Computed values

1. Zr at the Cu/TiN coincidence phase boundary with (111) planes facing each other and Ti-terminated TiN, lowest-energy interstitial position, area per solute 0.66 nm², commensurate at 4:3 surface cells, twist angle of 30°, in-plane strains of -2.4% and -2.4% in TiN: DFT (r2SCAN) (remark: not checked against measurements; an idealized interface, with no sites tried inside the TiN) segregation energy from a substitutional site in bulk Cu (negative if bound) 1.17 eV